a regular Si–Si bond with a single additional F atom, near the SiO2/unstrained Si0.5Ge0.5(001) interface (0.7 Å into the Si0.5Ge0.5 from interface 2) was studied in HISS (remark: one site in one model; a metastable level in HSE06; the same calculation in HSE06 missed its lab check), where its trap energy E_T − E_V for the +1/0 transition, with respect to the Si0.5Ge0.5 valence band equals 0.70 eV.